Calculated properties

reaction SiF2(g) → SiF(g) + F(g) by r2SCAN-D4//ωB97X-D3(BJ) (remark: not checked against measurements) -> bond dissociation energy at 0 K 6.52 eV
gas-phase dissociation CH2Ph → Ph + CH2, parent molecule: benzyl radical by r2SCAN-D4//ωB97X-D3(BJ) (remark: not checked against measurements) -> bond dissociation energy at 0 K 5.06 eV
reaction CoH(CO)(g) → CoH(g) + CO(g) by PBE0-D3(BJ)//ωB97X-D3(BJ) (remark: not checked against measurements) -> bond dissociation energy at 0 K 1.58 eV
Cu(O2CH) → Cu + O2CH (gas phase) by PBE0-D3(BJ)//ωB97X-D3(BJ) (remark: not checked against measurements) -> bond dissociation energy at 0 K 3.33 eV
the gas-phase dissociation InHI → InI + H by B2GP-PLYP-D3(BJ)//ωB97X-D3(BJ) (remark: not checked against measurements) -> bond dissociation energy at 0 K 0.71 eV
reaction NiHBr(g) → NiH(g) + Br(g) by B2GP-PLYP-D3(BJ)//ωB97X-D3(BJ) (remark: not checked against measurements; spin-contaminated) -> bond dissociation energy at 0 K 3.22 eV
gas-phase dissociation ZnEt(NEt2) → Zn(NEt2) + C2H5 by PBE0-D3(BJ)//ωB97X-D3(BJ) (remark: not checked against measurements) -> bond dissociation energy at 0 K 2.90 eV
Nb–S bond in gas-phase NbS by r2SCAN-D4//ωB97X-D3(BJ) (remark: not checked against measurements) -> bond dissociation energy at 0 K 5.39 eV
gas-phase dissociation BMe2(iPr) → BMe(iPr) + CH3 by CCSD(T)//ωB97X-D3(BJ) (remark: not checked against measurements) -> bond dissociation energy at 0 K 4.39 eV
gas-phase dissociation GeCl3(OiPr) → GeCl2(OiPr) + Cl by B2GP-PLYP-D3(BJ)//ωB97X-D3(BJ) (remark: not checked against measurements) -> bond dissociation energy at 0 K 3.86 eV
the gas-phase dissociation GeMe3Br → GeMe2Br + CH3 by ωB97M-V//ωB97X-D3(BJ) (remark: not checked against measurements) -> bond dissociation energy at 0 K 3.38 eV
gas-phase dissociation Ni(CO)2(SMe2) → Ni(CO)(SMe2) + CO by PBE0-D3(BJ)//ωB97X-D3(BJ) (remark: not checked against measurements) -> bond dissociation energy at 0 K 1.53 eV
reaction SF3Br(g) → SF2Br(g) + F(g) by r2SCAN-D4//ωB97X-D3(BJ) (remark: not checked against measurements) -> bond dissociation energy at 0 K 3.65 eV
reaction Sb(SiH3)2(g) → Sb(SiH3)(g) + SiH3(g) by CCSD(T)//ωB97X-D3(BJ) (remark: not checked against measurements) -> bond dissociation energy at 0 K 2.27 eV
the gas-phase dissociation TeH(CF3) → Te(CF3) + H by PBE0-D3(BJ)//ωB97X-D3(BJ) (remark: not checked against measurements) -> bond dissociation energy at 0 K 2.68 eV
reaction CHF2CF2CHF2(g) → CHF2CFCHF2(g) + F(g), parent molecule: 1,1,2,2,3,3-hexafluoropropane by B2GP-PLYP-D3(BJ)//ωB97X-D3(BJ) (remark: not checked against measurements) -> bond dissociation energy at 0 K 4.92 eV
the gas-phase dissociation W(OH)2 → W(OH) + OH by CCSD(T)//ωB97X-D3(BJ) (remark: not checked against measurements; a ground state's spin is unsure) -> bond dissociation energy at 0 K 5.35 eV
gas-phase dissociation Ru(allyl)Cl(CO) → RuCl(CO) + allyl by r2SCAN-D4//ωB97X-D3(BJ) (remark: not checked against measurements; a ground state's spin is unsure) -> bond dissociation energy at 0 K 3.33 eV
the gas-phase dissociation TeO2(OH)2 → TeO(OH)2 + O by B2GP-PLYP-D3(BJ)//ωB97X-D3(BJ) (remark: not checked against measurements) -> bond dissociation energy at 0 K 2.06 eV
reaction AlHCl2(g) → AlHCl(g) + Cl(g) by ωB97M-V//ωB97X-D3(BJ) (remark: not checked against measurements) -> bond dissociation energy at 0 K 5.12 eV
reaction Ge(SH)2(g) → Ge(SH)(g) + SH(g) by r2SCAN-D4//ωB97X-D3(BJ) (remark: not checked against measurements) -> bond dissociation energy at 0 K 3.25 eV
gas-phase dissociation Fe(dmbd)(CO)2 → Fe(CO)2 + dmbd, dmbd: 2,3-dimethylbutadiene by B2GP-PLYP-D3(BJ)//ωB97X-D3(BJ) (remark: not checked against measurements; a ground state's spin is unsure; spin-contaminated) -> bond dissociation energy at 0 K 1.55 eV
reaction NClBr(g) → NBr(g) + Cl(g) by ωB97M-V//ωB97X-D3(BJ) (remark: not checked against measurements) -> bond dissociation energy at 0 K 2.09 eV
gas-phase dissociation Ru(NMe2)3 → Ru(NMe2)2 + NMe2 by r2SCAN-D4//ωB97X-D3(BJ) (remark: not checked against measurements) -> bond dissociation energy at 0 K 2.96 eV
reaction SnH2F2(g) → SnH2F(g) + F(g) by r2SCAN-D4//ωB97X-D3(BJ) (remark: not checked against measurements) -> bond dissociation energy at 0 K 4.99 eV
reaction Ir(SiH3)(CO)3(g) → Ir(CO)3(g) + SiH3(g) by r2SCAN-D4//ωB97X-D3(BJ) (remark: not checked against measurements) -> bond dissociation energy at 0 K 2.95 eV
the gas-phase dissociation SeH(SMe) → Se(SMe) + H by ωB97M-V//ωB97X-D3(BJ) (remark: not checked against measurements) -> bond dissociation energy at 0 K 2.76 eV
gas-phase dissociation GeEt2Cl2 → GeEt2Cl + Cl by ωB97M-V//ωB97X-D3(BJ) (remark: not checked against measurements) -> bond dissociation energy at 0 K 4.31 eV
gas-phase dissociation MoPhCl5 → MoCl5 + Ph by PBE0-D3(BJ)//ωB97X-D3(BJ) (remark: not checked against measurements) -> bond dissociation energy at 0 K 0.74 eV
loss of the allyl radical from gaseous Mg(C3H5) by ωB97M-V//ωB97X-D3(BJ) (remark: not checked against measurements) -> bond dissociation energy at 0 K 0.38 eV
the gas-phase dissociation Mo(CO)(PMe3) → Mo(PMe3) + CO by B2GP-PLYP-D3(BJ)//ωB97X-D3(BJ) (remark: not checked against measurements; spin-contaminated; a ground state's spin is unsure) -> bond dissociation energy at 0 K 1.95 eV
gas-phase dissociation SiMe2(tBu) → SiMe2 + tBu by CCSD(T)//ωB97X-D3(BJ) (remark: not checked against measurements) -> bond dissociation energy at 0 K 2.31 eV